compound & space group & system & theory & remark & result & experimental value \\
\hline
TiWCu & #129 & ε_biax = +3.6% in the (110) plane, all other strains zero & hybrid DFT (HSE06) & - & DOS within ~0.2 eV of EF 0.418 states/eV per atom & - \\
WNiPd3 & #8 & - & SevenNet-0 (machine-learned potential) & - & average volume per atom 14 Å^3/atom & - \\
Zr2Se & #194 & +0.5% (11-20) biaxial strain & GFN1-xTB (tight binding) & doubtful: it relaxed to a cell whose proportions differ from the given one's by over 8% & lowest zone-centre optic mode frequency (negative when imaginary) 33.51 cm-1 & - \\
dialuminum trisulfide & #12 & -3% (001) biaxial strain & vdW-DF & - & average volume per atom 23 Å^3/atom & - \\
Sc2Pt2Zn & C2/m & - & MACE-MPA-0 (machine-learned potential) & - & highest zone-center phonon frequency of the computed cell 250.7 cm-1 & - \\
In4Ga2As3PSb2 & #1 & - & DFT (r2SCAN) & - & average volume per atom 28 Å^3/atom & - \\
HfPtAg2 & #139 & fixed HfPtPd2 cell & DFT-PBEsol & - & ρ0λ within the basal plane 11.41 10⁻¹⁶ Ω m²; ρ0 × λ (∥ c) 39.64 10⁻¹⁶ Ω m² & - \\
BaSr2Tl3S3Cl3 & #8 & -2% (001) biaxial strain & DFT (r2SCAN) & - & static k value 10 & - \\
Pb3SiO6 & #148 & - & AM05 & - & lowest zone-centre optic mode frequency (negative when imaginary) 83.20 cm-1 & - \\
In3AlN4 & #215 & - & DFT (r2SCAN) & - & calculated VBM–CBM gap 0.9 eV & - \\
HgMg5S3Se3 & #156 & - & hybrid DFT (HSE06) & - & calculated minimum direct band gap 2.242 eV & - \\
Ta2Nb2CN & P3m1 & -1% biaxial strain in the (11-20) plane & hybrid DFT (HSE06) & - & DOS within ~0.2 eV of EF 0.304 states/eV per atom; ΔE vs. the undeformed cell 4.690 meV/atom; direction-averaged in-plane stress σip (positive for tension) -5.743 GPa & - \\
mercury(II) selenide & #59 & - & hybrid DFT (HSE06) & - & calculated minimum direct band gap 0.329 eV & HgSe (F-43m): band gap 0.0 eV (zero-gap material) \\
Sc2ZnGeN4 & I-4 & +0.8% biaxial strain in the (110) plane & DFT-PBEsol & without LO-TO splitting & top zone-centre optical mode 678 cm-1 & - \\
InAlGa2P4 & Amm2 & - & hybrid DFT (HSE06) & without LO-TO splitting & top zone-centre optical mode 419 cm-1 & - \\
Y2ScRh3Ni3In3 & Imm2 & - & DFT (r2SCAN) & - & lowest zone-centre optic mode frequency (negative when imaginary) 56.53 cm-1 & - \\
AlGa3P2As2 & #156 & at a pressure of 4 GPa & hybrid DFT (HSE06) & - & calculated minimum direct band gap 1.782 eV & - \\
Li5AgH4At2 & C222 & - & optB88-vdW & - & E_f -0.5 eV atom⁻¹ & - \\
monoclinic CaGe2O5 & - & -1% (001) biaxial strain & DFT-PBEsol & - & ΔE vs. the undeformed cell 1.821 meV/atom; direction-averaged in-plane stress σip (positive for tension) -2.589 GPa & - \\
BeZn3Se2Te2 & #25 & - & HSE12s & - & calculated minimum direct band gap 2.442 eV & - \\
MgZrN2 & #141 & ε_biax = -3% in the (001) plane, all other strains zero & hybrid DFT (HSE06) & - & calculated minimum direct band gap 1.599 eV & - \\
Ba2AuO2Br & #166 & - & r2SCAN+D3(BJ)-ATM & - & static k value 8 & - \\
CsIrS2 & #160 & - & hybrid DFT (HSE06) & - & calculated minimum direct band gap 2.469 eV & - \\
WCoGe & #186 & - & hybrid DFT (HSE06) & without LO-TO splitting & top zone-centre optical mode 280 cm-1 & - \\